DFT results

gas-phase reaction Al(C2H5)F2 → AlHF2 + C2H4 by ωB97M(2)//PBE0-D3(BJ) (remark: the same calculation in ωB97M-V missed its lab check) -> reaction enthalpy at 298 K 125.8 kJ/mol
isolated system of one neutral nickel atom and one neutral strontium atom, pair energy minus the sum of the isolated-atom energies, lowest state found by scalar-relativistic r2SCAN (remark: not checked against measurements) -> interaction energy (0.25 Å apart) 10801.6 eV, interaction energy (0.3 Å apart) 7065.8 eV, interaction energy (0.35 Å apart) 4686.8 eV, interaction energy (0.4 Å apart) 3257.0 eV, interaction energy (0.45 Å apart) 2337.8 eV, interaction energy (0.5 Å apart) 1703.2 eV
amorphous InGaZnO4 of low density (4.75 g/cm³), O atom (neighbours Zn at 1.87 Å (which has 3 O), In at 2.09 Å (5 O), In at 2.10 Å (5 O)), defect-free, quenched sample 4 by r2SCAN (remark: not checked against measurements; a learned potential made the glass) -> initial-state O 1s binding-energy shift (relative to its element's mean in the defect-free film) 0.09 eV
dehydrated amorphous SiO2 with strained, exposed Si sites and 1.4 free OH/nm², surface Si atom (bonded to 4 O, and to N of the adsorbate; 1.0 Å below the adsorbate-free surface's top heavy atom) beside intact adsorbed HfCp(NMe2)3, adsorbed at an areal density of 0.69/nm² by PBEsol ΔSCF on r2SCAN+rVV10 geometries (remark: its lab check passed, but had no case like this; one small patch, and a learned potential made the glass; the surface is metastable, as it has a lower form; partly dissociated, with a bond stretched by over 18%) -> core-level Si 2p3/2 binding energy (from the vacuum level of the adsorbate-free surface, calibrated to one measured line) 108.19 eV, core-level Si 2p3/2 binding-energy shift (relative to the substrate's own line) -0.38 eV